Calculated properties

## orthorhombic ZrGe₃O₈ (space group No. 21), on the lattice of ZrTi3O8
GGA-PBE results
conduction-band effective mass: 0.36 m₀

## 24R-carborundum, -3% biaxial strain in the (0001) plane
optB88-vdW results
conduction-band effective mass: 0.56 m₀
measured: unstrained SiC (phase not stated): electron mass = 0.6 m_e (mean value)